With DFT (r2SCAN), we obtain for tetragonal Rb2TeO2F4 (I4/m) ([100] axis strained uniaxially by -1.5%) a reflectivity R(λ = 589 nm) of 4.565 %, an index of refraction n for 589 nm light of 1.543, an extinction coefficient k at 589 nm of 0.000, an index of refraction n for 193 nm light of 1.892 and an extinction coefficient k at 193 nm of 0.128.
Calculations on MgTe (P63/mmc) (at 4 GPa) with hybrid DFT (HSE06) yield a theoretical bandgap energy of 1.36 eV. Experiment gives MgTe (phase not stated) at ambient pressure a band gap of 3.5 eV (approximate).
Calculations on wolframite-type MgWO4 (P2/c) (-0.5% uniaxial strain along [010]) with PET-OMAD-S+D3(BJ) (machine-learned potential) yield a strain energy per atom of 0.123 meV per atom and a σ (uniaxial, tension positive) of -0.784 GPa.
Calculations on Ta5WCo4 (P4/mmm) with DFT (r2SCAN) (remark: doubtful: a missing or small moment may come from starting with too little spin, or none) yield a crystallographic density Dx of 15.10 g cm⁻³, a mean nearest-neighbour distance of 2.659 Å, a lattice parameter along the a axis of 3.173 Å, a lattice parameter c of 14.47 Å and a mean distance between the cobalt site and the 8 closest atoms of 2.653 Å.
With DFT (r2SCAN), we obtain for monoclinic hafnium nickel silicide (Hf2NiSi2) (C2/m) a distance from nickel to the closest atom in its first coordination shell of 2.255 Å and a longest center-to-vertex distance in the Ni coordination polyhedron of 2.402 Å.
With AM05, we obtain for trigonal lithium hafnium chloride (LiHf2Cl6) (P-31m) (at a pressure of 2 GPa) a DOS within ~0.2 eV of EF of 0.751 states/eV per atom.
Calculations on Cu4HgSn (C2/m) with BEEF-vdW yield a theoretical bandgap energy of 0.00 eV.
Calculations on tetragonal chromium hafnium fluoride (CrHfF6) (I4/mmm) with hybrid DFT (HSE06) yield a magnetic moment of 0.50 Bohr magnetons per atom.